Calculated properties

* orthorhombic copper cobalt gallium selenide (Cu₂CoGaSe₄) (space group Fmm2, no. 42), ferromagnetic alignment: HSE06 maximum local spin moment 2.354 μB
* monoclinic Zr₄Pt₄SnGeSi₂ (space group Pm, no. 6), -2.4% strain applied along the [001] axis: GW (G0W0@r2SCAN) computed VBM–CBM gap 1.45 eV
* rhombohedral PbHg₃STe₃ (space group R3m, no. 160): r2SCAN E_form -0.17 eV per atom
* tetragonal Cs₂HfClBr₅ (space group I4mm, no. 107): r2SCAN (remark: doubtful) m_h* (harmonic average over directions) 1.347 m0
* tetragonal V₂MoNi intermetallic (space group P4/mmm, no. 123), pressurized to 3 GPa: WC computed VBM–CBM gap 0.00 eV
* orthorhombic ZnSiN₂, +4.5% [001]/[100] shear strain: PBEsol electron band mass 0.33 m0
* SrClI (space group C2/m): r2SCAN+rVV10 (remark: doubtful) electron band mass 0.84 m0
* cubic Co₇Sn intermetallic (space group Fm3̄m, no. 225), +2.4% strain applied along the [110] axis: MACE-MPA-0 (machine-learned potential) volume 12.1 Å3/atom